Computed values

According to r²SCAN+rVV10, the ligand transfer F* + BCl3 → Cl* + BFCl2, which hands Cl to a top Sc atom (originally bonded to 6 F) on ScF3(100) at its sixfold site (1.62 nm² cell) (remark: not checked against measurements) has an E_ads before reaction (negative = bound) of -1.26 eV, a ΔE (separated reactants → separated products) of -0.56 eV, a final-state energy before desorption, relative to the separated reactants of -1.94 eV and a product desorption energy of 1.37 eV.
At the optB88-vdW//rev-vdW-DF2 level, HCOOH(a) → COOH(a) + H(a) on the Rh(211) surface with a preadsorbed chlorine density of 5.6 atoms/nm² (slab cell with a surface area of 1.07 nm²) (remark: the same calculation in rev-vdW-DF2 missed its lab check on clean surfaces' barriers; the barrier may be too high, as the path starts above the reactants' lowest state; any barrier to entering the layer is left out) shows an apparent activation energy relative to the gas-phase reactant of 0.04 eV.
At the rev-vdW-DF2 level, Si₂Cl₆* → SiCl₂SiCl₃* + Cl* on NbSi₂(10-12), Si-terminated, 3.3 N(CH₃)₂ nm⁻² precoverage (slab cell with a surface area of 1.53 nm²) (remark: the layer rearranges into a higher form than its reference, and a lower one may exist; the search may have missed a lower arrangement of the layer; getting through the layer probably has a higher barrier) shows a d(Si–Cl) at the transition state for the bond being cleaved of 2.86 Å, a magnitude of the imaginary vibrational wavenumber at the saddle point, slab kept rigid of 40 cm^-1, a net atomic Bader charges summed over the adsorbate in the transition state of -1.14 e and a zero-point energy correction to the forward activation energy of -0.04 eV.
According to rev-vdW-DF2, the reaction Al(acac)* → Al* + acac* on Al/Cu-terminated θ-CuAl2(101) (acac: acetylacetonate) (remark: this method missed its lab check; DFT didn't follow the whole path) has an Ea from the adsorbed reactant of 0.75 eV.
At the r²SCAN-D4//ωB97X-D3(BJ) level, the reactant complex of the gas-phase ligand exchange Al(CH3)2Cl + SiH(CH3)3 → AlH(CH3)2 + SiCl(CH3)3 (singlet) (remark: not checked against measurements) shows a H_rel (298 K, separated reactants as zero) of -40.9 kJ/mol.
At the r²SCAN molecular dynamics level, the recoil ejection of HfF from the surface of monoclinic HfO₂ (-111) slab, initially bare and then modified by exchanging O for 2 F (0.8 per nm²) (one trajectory at a recoil energy of 22.75 eV, collective outward-normal kick to HfF including bridging ligands, 6 Hf-O and 2 F-Hf surface bonds, Hf 1.59 Å below the highest atom, 1.31 nm² cell, 0 K, departing species defined as the kicked atoms and any ligands hanging on them, excluding any that split off) (remark: may be off, as the trajectory didn't conserve energy well) shows a retarding force on the leaving fragment at 12.67 fs of 5.17 eV/Å, a retarding force on the leaving fragment at 22.8 fs of 6.17 eV/Å, a retarding force on the leaving fragment at 35.78 fs of 6.50 eV/Å, a retarding force on the leaving fragment at 49.22 fs of 5.24 eV/Å, a retarding force on the leaving fragment at 64.9 fs of 4.03 eV/Å and a retarding force on the leaving fragment at 82.01 fs of 6.03 eV/Å.
At the level of a mean-field microkinetic model on RPBE//rev-vdW-DF2 (worse than guessing on published processes), thermal ALD of Pt on Pt(111) from PtF6, then HCHO (doses: 10 Pa for 2 s then 100 Pa for 10 s, with 5 s purges) (remark: this model missed its lab check; etching; that may be false, as this functional puts deposition too far uphill) shows a net Pt deposition per ALD cycle at 200 °C of -3.3 atoms/nm², a net Pt deposition per ALD cycle at 300 °C of -210 atoms/nm² and a net Pt deposition per ALD cycle at 400 °C of -47000 atoms/nm².
At the HSE06 on r²SCAN geometries level, an Ir atom dissolved interstitially in amorphous GeS₂ (q = +3, EF = Eg/2 above the VBM, average of the lowest-energy sites of all cells) (remark: not checked against measurements; a learned potential made the glass; the guest binds to a flaw of the glass in some cells) shows a formation energy with μ_Ir set to the energy of an isolated Ir atom of -3.47 eV.
At the r2SCAN level, Sn_Si at the C-core Lomer edge dislocation in SiC [F-43m, #216] (Burgers vector 1/2⟨110⟩, line along ⟨110⟩, glide plane (001), core structure: 5/7 ring, one defect per 12.3 Å of line) (remark: this method missed its lab check in Si; the crystal between the cell's cores is strongly sheared) shows a binding energy to the dislocation in charge state 0 (positive = attractive) of 1.99 eV.
According to HSE06, the N(O)-Ga(Zr) associate in baddeleyite (ZrO₂) (charge -1, spin 1/2, on the O site with 3 Zr at a mean 2.09 Å, about C1 symmetry, nucleus: O with 3 Zr at 2.05 to 2.17 Å, 2.8 Å from the atom with the most spin) (remark: this charge is never the stable one) has a ¹⁷O A_iso of -11.6 MHz, an anisotropic part b of the ¹⁷O hyperfine interaction (A∥ = a_iso + 2b) of -5.43 MHz, an oxygen-17 quadrupole coupling constant (QCC) of 0.78 MHz, an electric field gradient asymmetry parameter of 0.81, a net unpaired spin inside the atomic Voronoi polyhedron of 0.032 electrons and an integrated s spin density inside the atomic PAW sphere of 0.002 electrons.
According to ωB97M-V//ωB97X-D3(BJ), the gas-phase dissociative electron attachment e⁻ + Ti(vinyl)(NMe2)3 → Ti(vinyl)(NMe2)2 + NMe2⁻ (remark: not checked against measurements) has a 0 K thermochemical threshold energy of 2.83 eV.
At the HSE06 level, the N(O)-C(O) associate in α-Al₂O₃ [R-3c, #167] (lowest-energy configuration for each charge state) (remark: the supercell may bias an open shell's anisotropy; not checked against measurements) shows a Fermi level above EV at which the stable charge state changes between 0 and -1, for a hydrostatic volume change of -1.5% of 4.250 eV, a Fermi level above EV at which the stable charge state changes between 0 and -1, for a hydrostatic volume change of +1.5% of 4.203 eV, an ε(0/-1) − E_VBM at -2% biaxial (001) strain of 4.296 eV, an ε(0/-1) − E_VBM at +2% biaxial (001) strain of 3.962 eV, a (0/-1) charge transition level above the VBM at -1% strain under uniaxial stress along [100], most favorable defect orientation of 4.216 eV and a (0/-1) charge transition level above the VBM at +1% strain under uniaxial stress along [100], most favorable defect orientation of 4.169 eV.
At the rev-vdW-DF2 level, the band of the symmetric Si-C stretch of CH3 bonded to Si (mixed with the symmetric Si-O stretch of O bonded to two Si; one mode per cell) at the reacting site before the step O-SiMe3* + ZrCl4 → O-ZrCl3* + SiMe3Cl (earlier: SiMe3(NMe2) binds at O-H and loses NMe2 as HNMe2) on α-cristobalite SiO2(101) with 4.9 single silanols per nm² (1.6 nm² cell) (remark: such values missed their lab check in r2SCAN+rVV10; less sure, as it couples to atoms that were held) shows a harm. freq. of 579 cm^-1.
At the ωB97M-V//r²SCAN+rVV10 level, the reaction Zr* + 4 F* + 2 iPrOH(g) → Zr vacancy + ZrF2(OiPr)2(g) + 2 HF(g) at a top Zr atom (originally bonded to 6 F; already out on the surface, 6.4 Å from its lattice site) on F-covered monoclinic ZrO₂(-111), 18.0 F atoms/nm² (1.33 nm² cell of a rebuilt version of the surface) (remark: r2SCAN+rVV10 missed its lab check on which materials etch; the last uptake includes an O atom's return to its site; the surface has many rebuilt forms, and lower ones may exist; the surface is metastable, as it has a lower form) shows a ΔE_rxn per atom removed (overall reaction) of 3.25 eV.
According to PBE0-D3(BJ)/SMD//B3LYP-D4, aqueous-phase scission of the gallium–arsenic bond in Ga(OH)₂(H₂O)-AsH₂ (a molecular model for GaAs) by HCl (reactants plus 3 explicit H2O, preformed etchant complex conc. 1 M, incoming group attaches to the metal first) (remark: this method missed its lab check; the change with temperature is unreliable; the metal has fewer neighbors than in many solids, so may react far more easily than its film; the metal may hold too few waters; ωB97M-V's barriers on metals are below measured ones) has a log10 of the reaction rate per bond in 1/s from the Eyring equation at 80 °C with the preassociated etchant complex at 1 M of 2.0.
At the r²SCAN+rVV10 level, ZrN(100) + 1.2 Br/nm² (adsorbed on the bare surface) (0.84 nm² slab cell) (remark: from a provisional projection) shows a mean ICOHP of the intact Zr–N back bonds before modification, for surface Zr bonded to 1 Br of the added atoms of -3.69 eV and a final-state average ICOHP of the unbroken back bonds to N of surface Zr atoms having 1 added Br neighbors of -3.36 eV.